{"formula": "AgCu3V4O12", "sg": "Im-3", "case": "neutral oxygen vacancy (Vac_{O}), 40-atom simulation cell, with respect to the elemental phases", "xc": "GGA-PBEsol", "ΔEf [eV]": 3.23}
{"formula": "Sr2LaSbO6", "sg": "P21/c", "case": "neutral La-on-Sr antisite, 40-atom cell, from the pure elements", "xc": "r²SCAN", "ΔEf [eV]": 0.60}
{"formula": "In4GaNAs4", "sg": "I-4", "case": "neutral indium vacancy (VIn), 30-atom simulation cell, with respect to the elemental phases", "xc": "SevenNet-0 (machine-learned potential)", "ΔEf [eV]": 1.72}
{"formula": "Sn2Ge3Si7", "sg": "Pm", "case": "neutral silicon on the tin site (SiSn) (next to 4 Si), 24-atom simulation cell, with respect to the elemental phases", "xc": "r²SCAN", "ΔEf [eV]": -0.31}
{"formula": "Ga4N3P", "sg": "Pmn21", "case": "neutral lithium interstitial (Li_{i}), 32-atom simulation cell, with respect to the elemental phases", "xc": "HSE", "remark": "doubtful: it includes the strain energy of another functional's geometry", "ΔEf [eV]": 1.85}
{"formula": "CoMoP2", "sg": "P63/mmc", "case": "neutral cobalt vacancy (VCo), 32-atom simulation cell, with respect to the elemental phases", "xc": "r²SCAN", "ΔEf [eV]": 0.95}
{"formula": "SrZnB2O5", "sg": "C2", "case": "neutral argon interstitial (Ar_{i}), 27-atom simulation cell, with respect to the elemental phases", "xc": "HSE", "remark": "doubtful: it includes the strain energy of another functional's geometry", "ΔEf [eV]": 3.21}
{"formula": "L13 Pt3Cu", "case": "neutral copper vacancy (VCu), in the platinum-rich limit, using a cell of 32 atoms", "xc": "PET-MAD-S 1.6 (machine-learned potential)", "ΔEf [eV]": 0.44}
{"formula": "La9In3C2", "sg": "P-3m1", "case": "neutral In vacancy (site 2 of 2), 28-atom cell, from the pure elements", "xc": "r²SCAN", "ΔEf [eV]": 2.91}
{"formula": "Co3Sn2S2", "sg": "R-3m", "case": "neutral sulfur vacancy (VS), 28-atom simulation cell, with respect to the elemental phases", "xc": "MACE-MPA-0 (machine-learned potential)", "ΔEf [eV]": 2.30}
{"formula": "HfTa5C5", "sg": "C2/m", "case": "neutral tantalum vacancy (VTa) (site 1 of 3), 33-atom simulation cell, with respect to the elemental phases", "xc": "BEEF-vdW", "remark": "doubtful: it includes the strain energy of another functional's geometry", "ΔEf [eV]": 3.64}
{"formula": "GaI2", "sg": "C2", "case": "neutral Ga vacancy (4-fold site), 48-atom cell, I-rich", "xc": "r²SCAN", "ΔEf [eV]": 1.10}
{"formula": "CsC", "sg": "P31m", "case": "neutral interstitial carbon (C_{i}), in the carbon-rich limit, using a cell of 36 atoms", "xc": "GGA-PBEsol", "ΔEf [eV]": 0.36}
{"formula": "YZr2Pd9", "sg": "P4/mmm", "case": "neutral palladium vacancy (VPd) (site 2 of 4), 24-atom simulation cell, with respect to the elemental phases", "xc": "GGA-PBEsol", "ΔEf [eV]": 2.39}
{"formula": "La3Pt7Ag2", "sg": "C2/m", "case": "neutral platinum on the silver site (PtAg), 36-atom simulation cell, with respect to the elemental phases", "xc": "HSE", "remark": "doubtful: it includes the strain energy of another functional's geometry", "ΔEf [eV]": -1.29}
{"formula": "ZrCuSn", "sg": "P31m", "case": "neutral copper on the tin site (CuSn) (3-fold site), 27-atom simulation cell, with respect to the elemental phases", "xc": "GGA-PBEsol", "ΔEf [eV]": 1.00}
{"formula": "Co4Ga3Sn", "sg": "R-3m", "case": "neutral cobalt vacancy (VCo) (next to 6 Co, 7 Ga and 1 Sn), 32-atom simulation cell, with respect to the elemental phases", "xc": "SevenNet-0 (machine-learned potential)", "ΔEf [eV]": 0.09}
{"formula": "K3BiO4", "sg": "P-1", "case": "neutral interstitial oxygen (O_{i}), 32-atom simulation cell, with respect to the elemental phases", "xc": "HSE", "ΔEf [eV]": 0.70}
{"formula": "NaLiBe2P2", "sg": "P-3m1", "case": "neutral sodium on the lithium site (NaLi), 54-atom simulation cell, with respect to the elemental phases", "xc": "GGA-PBEsol", "ΔEf [eV]": 0.63}
{"formula": "Cd4Zn3S6Se", "sg": "R3m", "case": "neutral sulfur vacancy (VS) (site 5 of 6), 42-atom simulation cell, with respect to the elemental phases", "xc": "HSE", "ΔEf [eV]": 4.05}
{"formula": "Ta3Pd", "sg": "Pm-3n", "case": "neutral Pd vacancy, 32-atom cell, Pd-rich", "xc": "MACE-MPA-0 (machine-learned potential)", "ΔEf [eV]": 3.64}
{"formula": "Ni5GeSi", "sg": "P4/mmm", "case": "neutral silicon on the germanium site (SiGe), 28-atom simulation cell, with respect to the elemental phases", "xc": "r²SCAN", "ΔEf [eV]": -0.71}
{"formula": "LaPd3S4", "sg": "Pm-3n", "case": "neutral boron interstitial (B_{i}), 32-atom simulation cell, with respect to the elemental phases", "xc": "HSE", "remark": "doubtful: it includes the strain energy of another functional's geometry", "ΔEf [eV]": 2.40}
{"formula": "YSc2InN4", "sg": "P2/m", "case": "neutral nitrogen vacancy (VN) (next to 2 In, 3 Sc and 1 Y), 32-atom simulation cell, with respect to the elemental phases", "xc": "GGA-PBEsol", "ΔEf [eV]": 2.42}
{"formula": "TiTa6W5", "sg": "Immm", "case": "neutral titanium on the tungsten site (TiW) (site 1 of 3), 24-atom simulation cell, with respect to the elemental phases", "xc": "GGA-PBEsol", "ΔEf [eV]": 0.34}
{"formula": "SnGe3", "sg": "C2/m", "case": "neutral Sn vacancy (next to 4 Ge), 32-atom cell, Sn-rich", "xc": "r2SCAN+rVV10", "ΔEf [eV]": 2.75}
{"formula": "SrNiCuSi", "sg": "P-6m2", "case": "neutral Cu interstitial, 32-atom cell, from the pure elements", "xc": "HSE", "remark": "doubtful: it includes the strain energy of another functional's geometry", "ΔEf [eV]": 1.29}
{"formula": "Ba3Cu4P4", "sg": "P-3m1", "case": "neutral B interstitial, 33-atom cell, from the pure elements", "xc": "GGA-PBEsol", "ΔEf [eV]": 0.32}
{"formula": "ordered Sn0.0625Ge0.1875Si0.75", "sg": "Cm", "case": "neutral silicon vacancy (VSi) (site 3 of 12), 48-atom simulation cell, with respect to the elemental phases", "xc": "r²SCAN", "remark": "doubtful", "ΔEf [eV]": 3.59}
{"formula": "Zr3N4", "sg": "R-3m", "case": "neutral nitrogen vacancy (VN) (4-fold site), in the nitrogen-rich limit, using a cell of 28 atoms", "xc": "GGA-PBEsol", "ΔEf [eV]": 2.10}
{"formula": "Pd5SnSi", "sg": "P4/mmm", "case": "neutral tin vacancy (VSn), 28-atom simulation cell, with respect to the elemental phases", "xc": "HSE", "remark": "doubtful: it includes the strain energy of another functional's geometry", "ΔEf [eV]": 3.64}
{"formula": "In5P2Sb3", "sg": "Cm", "case": "neutral P vacancy (site 2 of 2), 40-atom cell, from the pure elements", "xc": "PET-OMat-S (machine-learned potential)", "ΔEf [eV]": 1.84}